crystal; case; functional; remark; Bader charge of Hf (ground state) [e]; Bader charge of Hf (with the core hole, counting its charge) [e]; adsorbate's gain of Bader electrons with the core hole (which overstates the charge transfer)
amorphous SiO₂ with 4.1 F atoms/nm²; Hf atom (bonded to 4 N, and to O of the surface) of intact adsorbed Hf(NEt2)4, coverage 0.69 per nm²; r²SCAN on r²SCAN+rVV10 geometries; "one small patch, and a learned potential made the glass; the surface is metastable, as it has a lower form"; 2.36; 2.35; 0.11